Calculated properties

formula & symmetry & functional & result \\
\hline
AgGeTaO$_{5}$ & C2/c & r2SCAN & bulk/shear modulus ratio 2.57; P-wave velocity V$_{P}$ 4.70 km/s; shear wave velocity 2.38 km/s; average sound speed v$_{avg}$ 2.66 km/s; T$_{Debye}$ 336 K; κ$_{L}$,min 0.94 W/(m·K) \\
SrLaPdGe$_{2}$ & C2/m & r2SCAN & atomic volume 24.9 A^3/atom \\